Within r2SCAN, CsRh4Al2Si2 (P4/mmm) is found to have a bulk modulus B0 of 63 GPa.
Within r2SCAN, the (213) face of tetragonal Cd₂Nb₂O₇ (I4̄2d, no. 122) is found to have a surface energy of 1.15 J/m^2.
Ni17AgSn4Se4 (P4mm) was studied in r2SCAN, where its formation enthalpy equals -0.17 eV atom⁻¹.
Within r2SCAN, rhombohedral Gd₁₅BiO₂₄ (R3, no. 146) is found to have a crystal density of 7.79 g/cm^3, an energy relative to competing phases of 113 meV/atom and a cohesion energy of 6.73 eV atom⁻¹.
Within r2SCAN+rVV10, monoclinic Rh₅Bi₈ (C2/m, no. 12) is found to have a bulk modulus B0 of 72 GPa.
Within r2SCAN, Mn3Pd6Sn (C2/m) is found to have a largest atomic magnetic moment of 4.16 μB, a saturation magnetization of 0.00 T, an absolute value of the spin polarization at EF of 29 % and a FM stabilisation energy against the most favourable competing order of -159 meV per magnetic atom.
Within GW (G₀W₀@r2SCAN), triclinic Sn₆Ge₁₆IrSbO₄₈ (P1, no. 1) (start: r²SCAN) is found to have a theoretical E_gap of 2.63 eV.
Within HSE06, hexagonal Sr₃Ag₂S₄ (P6₃mc, no. 186) is found to have a theoretical E_gap of 2.66 eV.
Within HSE06, La2Th2UO10 (R-3m) is found to have a theoretical E_gap of 2.84 eV.
monoclinic KNaBi₂Ti₂O₈ (P2₁, no. 4) was studied in r2SCAN+rVV10 (remark: or more), where its heaviest principal electron mass equals 50 m_e and its highest hole effective mass in any crystal direction equals 50 m_e.
tetragonal Zr₂Si (I4/mcm, no. 140) was studied in r2SCAN, where its G-modulus equals 95 GPa and its elastic modulus (E) equals 230 GPa.
Within HSE06, triclinic MgMo₃Se₄ (P1, no. 1) is found to have a theoretical E_gap of 1.77 eV.